DFT results

Task: estimate the HSE06 result for the (010) surface of Ba2PtAuAl4 (space group Amm2) (10.7 Å film).
Answer: work function Φ 3.77 eV